formula  symmetry  case  functional  static refractive index in the independent-particle approximation  static birefringence Δn (IPA)
CsZn4P3  P4/mmm, #123  gap: HSE06, wavelength: 589, thickness: 500  r2SCAN with independent particles and HSE06's gap, at long wavelengths  2.95  0.132